DFT results

compound, case, functional, remark, E(host + dissolved gas) − E(host) − E(free gas) [eV], zero-point correction to the dissolution energy [eV]
densified a-SiO₂, "one CO molecule, lowest-energy site in one cell, centered 2.99 Å from the nearest atom of the pristine glass, shortest O–O contact 2.91 Å", r²SCAN+rVV10, not checked against measurements; the glass is a bond-switching model, -0.35, 0.04